DFT results

P4/mcc NbTe4(100) on F-43m YPtSb(110) by r2SCAN+rVV10 -> shortest distance across 2.76 Å, interface dipole 0.96 eV
titanium disilicide (021) [Cmcm] on magnesium telluride (10-10) by r2SCAN+rVV10 -> shortest distance across 2.63 Å, interface dipole 0.22 eV
Co2MnSn (110) on zinc orthostannate (010) [spinel (110)] by r2SCAN+rVV10 -> shortest distance across 1.94 Å, interface dipole -0.08 eV
NbIr3 (111) on trigonal silica (10-10) by r2SCAN+rVV10 -> shortest distance across 1.93 Å